r2SCAN meta-GGA run on Ag6Cu (R-3), (11-20) surface, 11.2 Å film finished: surface energy per unit area = 1.13 J/m2